Task: estimate the r2SCAN+rVV10 result for the etch step (*NH)(*O)2SiF + HF(g) + HF(g) → (*O)2SiF2···*NH2 + HF(g) (HF adding across the Si-N back bond, with a second HF as the proton's relay; NH in place of one of the site's O neighbours) on α-cristobalite SiO$_2$(101) with 4.9 single Si-OH groups per nm² (periodic surface cell, 1.63 nm² in area) (remark: this method missed its lab check on barriers).
Answer: intrinsic barrier from the adsorbed state 0.52 eV, energy of the TS referenced to the separated reactants -0.58 eV and barrier for the reverse step, starting from the adsorbed products 0.33 eV

Q: What does RPBE//r2SCAN+rVV10 give for the reaction I* + H* → HI(g) (recombinative desorption) at the two atoms of one dimer (Ge-I and Ge-H) on otherwise clean Si(001)-2×1 (2.36 nm² cell) (remark: r2SCAN+rVV10 missed its lab check on barriers)?
A: The E$_a$ is 1.47 eV, the ΔE‡_rev (adsorbed products) is 0.02 eV and the max(E$_j$ − E$_i$) over all states i and later states j of the reaction path, including the desorbed state is 1.55 eV.

Q: What does ωB97M-V//r2SCAN+rVV10 give for the ligand transfer F* + BBr3 → Br* + BFBr2, which hands Br to a top Zn atom (originally bonded to 4 F and 1 O) on fluorinated wurtzite ZnO(10-10), with 11.9 F per nm² (1.34 nm² cell) (remark: r2SCAN+rVV10 missed its lab check on barriers; a barrierless path may exist; a higher saddle may lie on the way; much of the barrier may be the way back from a partly reacted state; the barrier may be largely the molecule's release from another site; the surface is metastable, as it has a lower form)?
A: The intrinsic barrier from the adsorbed state is 0.58 eV, the energy of the TS referenced to the separated reactants is -0.47 eV, the barrier for the reverse step, starting from the adsorbed products is 1.95 eV and the largest cumulative energy rise from any state to a later one on the reaction and desorption pathway is 1.02 eV.

Q: What does optB88-vdW//r2SCAN+rVV10 give for the reaction Ru(tmm)(CO)3 → Ru(tmm)(CO)2* + CO* (Ru(tmm)(CO)3 = tricarbonyl(trimethylenemethane)ruthenium) on bare W(110) surface (1.13 nm² of surface per supercell) (remark: r2SCAN+rVV10 missed its lab check on barriers; the adsorbed molecule has a nearly broken bond)?
A: The transition-state energy relative to the adsorbed state is 0.39 eV.

Task: estimate the optB88-vdW//r2SCAN+rVV10 result for the reaction [C5H4N]* + Mo(PhEt)2 → [C5H4N]Mo(PhEt)* + PhEt (Mo(PhEt)2 = bis(ethylbenzene)molybdenum) at a full inhibitor layer of pyridine (bound by pyridine → C5H4N* + ½ H2; 4.5 per nm²) on bare TiN(100) surface (1.78 nm² of surface per supercell) (remark: not checked against measurements; from a constrained structure, not a true saddle; its electronic state is in doubt).
Answer: transition-state energy relative to the adsorbed state 6.07 eV

Q: What does optB88-vdW//r2SCAN+rVV10 give for the reaction Ru(C6H6)(chd) → C12H13Ru* + H* (by C-H scission; Ru(C6H6)(chd) = (benzene)(1,3-cyclohexadiene)ruthenium) on bare Pt(111) surface (1.07 nm² of surface per supercell) (remark: r2SCAN+rVV10 missed its lab check on barriers; a lower, reacted state exists; its electronic state is in doubt; the saddle may be that of another motion)?
A: The transition-state energy relative to the adsorbed state is 0.54 eV.

Q: What does r2SCAN+rVV10 give for the etch step (*Ge)2(*GeH)GeF + HCl(g) → (*Ge)(*GeH)GeClF + *GeH (HCl breaking the Ge-Ge back bond) on Ge(100)-(2×1):H with one H per dimer atom (simulation box with 1.28 nm² in-plane area) (remark: this method missed its lab check on barriers)?
A: The ΔE‡ relative to the adsorbed reactants is 1.51 eV, the ΔE‡ measured from the separated reactants is 1.09 eV, the reverse activation barrier is 1.27 eV and the ΔE‡_overall (maximum of E$_j$ − E$_i$ with state j after state i) is 1.51 eV.

Task: estimate the HSE06-D3(BJ)//r2SCAN+rVV10 result for the etch step (*Si)2SiBr2 + HBr(g) → (*Si)SiBr3 + *SiH (HBr breaking the Si-Si back bond; once the site has reacted with 1 HBr) on Si(111) capped by a monolayer of Br, one on each topmost Si (periodic surface cell, 1.15 nm² in area) (remark: r2SCAN+rVV10 missed its lab check on barriers; a barrierless path may exist; a higher saddle may lie on the way; includes the strain of a crowded layer; other bonds change too; the saddle covers only a later part of the step).
Answer: intrinsic barrier from the adsorbed state 0.89 eV, energy of the TS referenced to the separated reactants 0.61 eV and maximum energy climb along the reaction path, from any state to a later one 0.89 eV

Q: What does HSE06-D3(BJ)//r2SCAN+rVV10 give for the reaction O-H* + TiCl4 → O-TiCl3* + HCl (first ligand exchange) on monoclinic ZrO$_2$($\bar{1}$11) with a bridging hydroxyl coverage of 4.5 OH/nm² (slab model with a 1.33 nm² lateral cell) (remark: r2SCAN+rVV10 missed its lab check on barriers)?
A: The forward reaction barrier from the adsorbed state is 0.83 eV, the apparent barrier referenced to separated reactants is -2.49 eV, the ΔE‡_rev (adsorbed products) is 0.42 eV and the max(E$_j$ − E$_i$) over all states i and later states j of the reaction path, including the desorbed state is 0.90 eV.

Q: What does optB88-vdW//r2SCAN+rVV10 give for the reaction OH* + aniline → NHPh* + H2O on a-TiO$_2$ with a surface OH coverage of 4.1 per nm² (1.46 nm² of surface per supercell) (remark: r2SCAN+rVV10 missed its lab check on barriers; one patch of a glass that a learned potential made)?
A: The transition-state energy relative to the adsorbed state is 1.11 eV and the transition-state energy referenced to the reactants at infinite separation is -0.25 eV.

Task: estimate the HSE06-D3(BJ)//r2SCAN+rVV10 result for the reaction Ga (second layer) + Si (top layer) → Ga (top layer) + Si (second layer) (direct exchange between the top two layers; the two bonded atoms swap places directly, with no adatom or vacancy to help) on clean strained-Si (001) surface (2×1, −3.0% in-plane strain) (slab model with a 2.22 nm² lateral cell) (remark: not checked against measurements; its electronic state is in doubt).
Answer: E$_a$ from an intermediate 1.03 eV and barrier for the reverse reaction 1.52 eV

Q: What does HSE06-D3(BJ)//r2SCAN+rVV10 give for the reaction Te (adatom) + As (top layer) → Te (top layer) + As (adatom) (an adatom's exchange into the top layer) on clean InAs (110) (slab model with a 1.57 nm² lateral cell) (remark: not checked against measurements; a lower path may exist)?
A: The E$_a$ is 1.21 eV and the barrier for the reverse reaction is 0.79 eV.

Q: What does rev-vdW-DF2//r2SCAN+rVV10 give for the reaction SiHCl3(g) → SiHCl2* + Cl* (dissociative adsorption) at the two atoms of one dimer (bare Si and bare Si) on otherwise H-covered Si(001)-2×1, with one P atom just under the site (2.36 nm² cell) (remark: r2SCAN+rVV10 missed its lab check on barriers)?
A: The forward reaction barrier from the adsorbed state is 0.27 eV, the apparent barrier referenced to separated reactants is -0.11 eV, the barrier for the reverse reaction is 1.34 eV and the overall barrier height, largest energy difference between any state and a later, higher one is 0.27 eV.

Task: estimate the rev-vdW-DF2//r2SCAN+rVV10 result for the reaction imidazole → N2C3H3* + H* (by N-H scission, opening one of the surface's Si-N bonds) on amorphous Si$_3$N$_4$ with surface densities of 4.3 NH$_2$ and 4.3 NH per nm² (1.16 nm² of surface per supercell) (remark: r2SCAN+rVV10 missed its lab check on barriers; its edge-sharing tetrahedra may be unusually reactive; one patch of a glass that a learned potential made; the slab has a lower form).
Answer: transition-state energy relative to the adsorbed state 1.08 eV and transition-state energy referenced to the reactants at infinite separation 0.18 eV

Task: estimate the HSE06-D3(BJ)//r2SCAN+rVV10 result for the reaction C3H9OSi* + H2 → C3H10OSi + H* at a full inhibitor layer of (dimethylamino)trimethylsilane (bound by SiMe3(NMe2) + H* → SiC3H9* + C2H7N; 2.7 per nm²) on model native oxide of Mo: a-MoO$_3$, 4.1 OH nm⁻² (1.46 nm² of surface per supercell) (remark: r2SCAN+rVV10 missed its lab check on layers' densities and losses; a higher saddle may lie on the way; one patch of a glass that a learned potential made).
Answer: transition-state energy relative to the adsorbed state 1.04 eV and transition-state energy referenced to the reactants at infinite separation 1.04 eV

Q: What does r2SCAN+rVV10 give for the reaction BuNH2 → C4H10N* + H* (by C-H scission; BuNH2 = butylamine) on bare Cu(111) surface (0.88 nm² of surface per supercell) (remark: this method missed its lab check on barriers)?
A: The transition-state energy relative to the adsorbed state is 1.31 eV and the transition-state energy referenced to the reactants at infinite separation is 0.08 eV.